Simulation summary

formula	space group	case	method	average nearest-neighbor distance [angstrom]	geometric slab thickness excluding atomic radii [angstrom]	smallest interatomic separation [angstrom]
(1 0 0)-oriented SrRu2Ge2 surface	I4/mmm	t_film = 4.3 Å	r2SCAN	2.558	2.647	2.439